Computed values

DFT-r2SCAN gives LiGaSn (space group P63mc) a density of 5.18 g/cm³, an energy above competing phases of 28 meV/atom, a cohesive energy of 2.84 eV/atom and a states at Fermi level of 0.093 per eV per atom.
PBEsol+DMFT at 600 K with a fixed double counting gives TiMnCoSn (space group R-3m, rhombohedral) (double counting: fixed, kelvin: 600) a magnetic ions' share of the states at the poorer edge of the gap by DMFT, taken as 0 if there is no gap or a wide band sets it of 0.0 %.